Simulation summary

| compound | symmetry | system | functional | remark | phonon thermal conductivity at 200 K [W/(m K)] | phonon thermal conductivity at 400 K [W/(m K)] | phonon thermal conductivity at 600 K [W/(m K)] |
|---|---|---|---|---|---|---|---|
| wurtzite AlN | P63mc | Br on N's site, charge +2, no free-carrier scattering, 1e20 defects/cm³, averaged over directions | r²SCAN + T-matrix and Boltzmann transport | this method missed its lab check on dopants that give free carriers; the defect's scattering is probably a little low | 181 | 100 | 72.9 |